Compound  Space group  System  Functional  Remark  Result
(111)-oriented germanium passivated with one hydrogen atom on each topmost atom  -  ordered monolayer of the alkyne C8H6 (Ge-H* + R-C≡CH → Ge-CH=CHR*, R = phenyl)  BEEF-vdW on rev-vdW-DF2 geometries  not checked against measurements; a small difference, which magnifies errors  ΔE per added molecule (3.61 → 4.81 molecules/nm², ΔE < 0 favorable) -1.3 eV
gallium(III) phosphide  -  As replacing Ga, charge +2  DFT (r2SCAN)  metastable, as the same atoms form a lower defect  mean Bader charge per atom for 4 P atoms lying 2.4 Å from the defect center -0.56 e; mean Bader charge per atom for 11 Ga atoms lying 3.9 Å from the defect center 0.80 e
amorphous gallium zinc oxide with an atomic Ga:Zn ratio of 2:1  -  O atom (bonded to 3 Ga; 3.98 Å from the defect) at interstitial H (charge -1; as H on metal; nearest metals Zn at 1.6 Å, Zn at 1.7 Å, Zn at 2.8 Å, Ga at 3.0 Å and Zn at 3.1 Å)  DFT (r2SCAN)  not checked against measurements; a learned potential made the glass; usually not the lowest form at this charge; without the cell's charged background, about 0.2 eV higher per unit of positive charge; with the core hole its sign may differ  initial-state oxygen 1s core-electron binding energy minus its mean value in the film without defects -0.43 eV; O 1s binding energy shift in the initial-state approximation, relative to the same atom without the defect -0.04 eV
Ir(111) with 0.25 ML of O in fcc hollows, (2×2)  -  band of the skeletal bend at C bonded to three C and Ru (mixed with the Ru-C stretch of CH bonded to two C and Ru; the 4th highest in wavenumber of 4 such; one mode per cell) at the reacting site after the step Ru(EtCp)2 → C14H17Ru* + H* (Ru(EtCp)2 dissociates at a C-H bond of an ethyl's CH3), 1.0 nm² cell  DFT-PBEsol  such values missed their lab check in r2SCAN+rVV10; the product may have lower forms  harmonic vibrational wavenumber ν̃ 329 cm-1
2H-CdSe (P6₃mc) doped with Br at 6.25% of the Se sites (1.1×10²¹ Br per cm³)  -  periodic array of neutral dopants, at the undoped r2SCAN+rVV10 lattice, no spin-orbit coupling  DFT (r2SCAN)  the same calculation in HSE06 missed its lab check  BM shift (undoped host, RBA, same electron density n) 1.556 eV; optical mass for the same number of electrons added to the frozen bands of the undoped host 0.470 mₑ; rigid-band unscreened plasma energy of the pristine host at equal electron density 1.80 eV
4H polytype of SiC (P6₃mc) in which antimony occupies 0.781% of the carbon sites (3.8×10²⁰ dopants per cm³)  -  periodic array of neutral dopants, site beside 4 Si (hexagonal), at the undoped r2SCAN lattice, site symmetry 3m, no spin-orbit coupling  LAK on r2SCAN geometries  not checked against measurements; another form is close in energy, and other methods may prefer it; its carriers are neither clearly free nor bound; the valence band edge is ill-defined  theoretical mean energy of the Sb p level in the gap above the valence band edge 0.10 eV; theoretical lower edge of the Sb p gap level relative to the VBM -0.15 eV; theoretical maximum energy of the Sb p level in the gap above the VBM 0.33 eV; occupancy of the Sb p level in the band gap 100 %; projected weight on Sb of the Sb p-orbital gap state 27 %
rhombohedral yttrium oxide fluoride  -  Zr replacing Y  DD-RSH-CAM  the carriers may be the host's own; a charge may not be stable; a further charge may be stable; this method missed its lab check  q_min (lowest stable charge state) -5 e
surface-hydroxylated m-ZrO2(-111) (4.5 OH_br/nm²)  -  surface Zr atom (bonded to 6 O; 1.8 Å below the adsorbate-free surface's top heavy atom) beside intact adsorbed Ta(NMe2)5, coverage 0.75 per nm²  r2SCAN on r2SCAN+rVV10 geometries  at best metastable, as a reacted form is lower; a bond of the surface opens  net Bader charge of the zirconium atom in the ground state 2.61 e
α-cristobalite SiO2(101) with 4.9 single silanols per nm²  -  reaction O-SiH2(NHtBu)* + N2O → O-SiH(NHtBu)(OH)* + N2 (oxidant's insertion; following O-H* + SiH2(NHtBu)2 → O-SiH2(NHtBu)* + tBuNH2; the grafted Si is bonded to one O of the surface), 1.63 nm² cell  transition-state theory on HSE06-D3(BJ)//r2SCAN+rVV10 with a ωB97M-V cluster correction  not checked against measurements; a lower path may exist  decadic logarithm of the unimolecular rate constant (s⁻¹) for reaction of the adsorbed complex at 300 °C -4.7; decadic logarithm of the unimolecular rate constant (s⁻¹) for reaction of the adsorbed complex at 400 °C -2.0
Bi interface diffusion at the Cu(111) ∥ TaN(0001) CSL interface (WC-type TaN, N termination)  -  matched at 4:3 surface cells, rotated by 30°, TaN strained by -0.6% and -0.6%  RPBE  the same calculation in r2SCAN missed its lab check; an idealized interface  Bi–V pair migration energy along [-101] (Cu sites) 1.14 eV; Bi–V pair migration energy along [1-21] (Cu sites) 1.14 eV
a-In–Ga–Zn–O with cation ratio In:Ga:Zn = 1:1:2  -  O atom (bonded to 4 Zn; 3.47 Å from the defect) at an O vacancy holding two H (charge 0; as two H on metals; the missing O was bonded to 2 In and 2 Zn; nearest metals Zn at 1.8 Å, In at 2.2 Å, In at 2.4 Å, Zn at 2.6 Å and Ga at 3.3 Å)  DFT (r2SCAN)  such values missed their lab check; a learned potential made the glass  ¹⁷O C_Q -1.85 MHz; EFG tensor asymmetry 0.58
gas-phase TS for protolytic formation of AlH(CH3CH2O)(CH3) from AlH(CH3)2 and CH3CH2OH with release of CH4  -  singlet path  ωB97X-D3(BJ)  -  d(Al–C) of the breaking bond 2.13 Å; MBO(Al–C) for the breaking bond 0.66; d(H–O) of the breaking bond 1.20 Å; MBO(H–O) for the breaking bond 0.46; length of the forming Al–O bond 1.87 Å; forming-bond Al-O Mayer BO 0.61
decomposition of surface-bound CH2CCHCHCHCCH to surface-bound CHCCHCHCHCCH and hydrogen adatom on Rh(100)  -  -  harmonic transition-state theory on optB88-vdW//rev-vdW-DF2  the same calculation in rev-vdW-DF2 missed its lab check on barriers  log10 k_fwd (s⁻¹) at 200 °C 10.7; log10 k_fwd (s⁻¹) at 300 °C 11.1; log10 k_fwd (s⁻¹) at 400 °C 11.4; 300 °C reverse rate constant per site at unit coverages, log10(k/s⁻¹) 6.8; log10 of the reactive sticking probability at 300 °C 0.0
reaction Ru(EtCp)(dmpd)* → Ru(CH3C(CH)CHC(CH2)CH3)(EtCp)* + H* on Ru(0001) precovered with 7.5 CO per nm²  -  1.59 nm² cell, dmpd: 2,4-dimethylpentadienyl  harmonic transition-state theory on rev-vdW-DF2  this method missed its lab check on clean surfaces' barriers; any barrier to entering the layer is left out; may be too fast, as any rise to the separated fragments isn't counted  decadic logarithm of the reactive sticking coefficient at 300 °C in the absence of blocking by the layer 0.0
adsorbed Mo monomer on Al(111) stretched biaxially by 3%  -  -  transition-state theory on r2SCAN+rVV10  not checked against measurements; functionals disagree on its spin  adatom hop rate per path along the easy diffusion direction at 25 °C 1.4e+08 s⁻¹; adatom hop rate per path along the easy diffusion direction at 100 °C 1.3e+09 s⁻¹; adatom hop rate per path along the easy diffusion direction at 250 °C 1.7e+10 s⁻¹; adatom hop rate per path along the easy diffusion direction at 400 °C 6.9e+10 s⁻¹
the gas-phase ligand exchange InHCl2 + SiH4 → InH2Cl + SiH3Cl  -  -  transition-state theory with Eckart tunneling on ωB97M-V//ωB97X-D3(BJ)  not checked against measurements  log₁₀ of the rate coefficient in cm³ molecule⁻¹ s⁻¹ at 100 °C in the high-pressure limit -24.5; log₁₀ of the rate coefficient in cm³ molecule⁻¹ s⁻¹ at 200 °C in the high-pressure limit -22.1; log₁₀ of the rate coefficient in cm³ molecule⁻¹ s⁻¹ at 300 °C in the high-pressure limit -20.5; log₁₀ of the rate coefficient in cm³ molecule⁻¹ s⁻¹ at 400 °C in the high-pressure limit -19.3
gaseous BiMe3  -  name: trimethylbismuth  binary-encounter-Bethe (BEB) theory on G0W0 levels//ωB97X-D3(BJ)  not checked against measurements  electron energy at the ionization cross section maximum 63 eV
clean InN(11-20)  -  reaction N2H4(g) → NH2* + NH2* (dissociative adsorption; NH2 goes to the N atom and NH2 to the In atom) at two bonded surface atoms (bare In and bare N), 1.40 nm² cell  rev-vdW-DF2//r2SCAN+rVV10  not checked against measurements  energy of adsorption before reaction, with negative values for bound states -1.85 eV; reaction energy relative to the separated reactants -1.50 eV
gas-phase ligand exchange Sc(Me-amd)Cp2 + BH3 → ScHCp2 + BH2N(C(CH3)(NCH3))(CH3)  -  Me-amd: N,N'-dimethylacetamidinate  PBE0-D3(BJ)//ωB97X-D3(BJ)  not checked against measurements  ΔHTS (298 K, singlet, step 2 of 2, vs. separated reactants) 39.9 kJ/mol
single Au atom adsorbed on clean NiAl(110)  -  unreacted with the surface  r2SCAN+rVV10  this method missed its lab check  atomic binding energy to the surface, referenced to the atom in vacuum (positive if bound) 3.65 eV
bare a-InGaZnO4 modified by 2:1 F-for-O replacement (0.9/nm²)  -  recoil ejection of F from the surface, kick along the outward normal to the F atom, which has 1 F-In and 1 F-Ga bonds to the surface and is outermost, 1.16 nm² cell at 0 K, one trajectory after a recoil of 6.613 eV  r2SCAN molecular dynamics  a learned potential made the glass  spin moment inside the atomic spheres of the fluorine at 6.74 fs 0.00 Bohr magnetons; spin moment inside the atomic spheres of the fluorine at 14.35 fs 0.00 Bohr magnetons; spin moment inside the atomic spheres of the fluorine at 21.78 fs 0.00 Bohr magnetons; spin moment inside the atomic spheres of the fluorine at 32.32 fs 0.29 Bohr magnetons; spin moment inside the atomic spheres of the fluorine at 44.68 fs 0.42 Bohr magnetons; spin moment inside the atomic spheres of the fluorine at 58.57 fs 0.49 Bohr magnetons
dicopper oxide  Pn-3m  H in an interstitial position, net spin 1 μB at charge 0 and 0 μB at charge -1, in a metastable form at charge -1  HISS  such values missed their lab check  vertical emission energy for recombination of a conduction band electron with the defect in charge state 0 0.67 eV; vertical excitation energy from the defect level to the CBM, initial charge state -1 1.09 eV; Eem^vert (h⁺ capture, initial q = -1) 1.77 eV; vertical photoionization energy for hole emission from charge state 0 2.19 eV
boron monoarsenide  F-43m  under a constant hydrostatic pressure of 8 GPa, in tension along [111], other stresses relaxed, stress and strain counted from the hydrostatic state  DFT (r2SCAN)  -  ΔV/V0 at 1% tensile strain 0.8 %; ΔV/V0 at 2.5% tensile strain 1.9 %; ΔV/V0 at 5% tensile strain 3.9 %; ΔV/V0 at 7.5% tensile strain 6.0 %; ΔV/V0 at 10% tensile strain 8.2 %; ΔV/V0 at 12.5% tensile strain 10.4 %
combined attack of HF and H3O⁺ on a Ge(SiH3)2(OH)-SiH3 cluster representing SiGe with Ge–Si bond rupture in aqueous medium  -  3 further explicit waters, etchant at 1 mol/L, its parts already together, direct path with no adduct  ωB97M-V/SMD//B3LYP-D4  this method missed its lab check; the change with temperature is unreliable; ωB97M-V's barriers for Ge and SiGe are far above those from measured etch rates  maximum Gibbs energy rise from the reactants or any minimum to a later transition state at 80 °C 172.8 kJ/mol; log10 of the Eyring rate constant per bond (s⁻¹) at 80 °C and 1 M preassociated etchant -12.7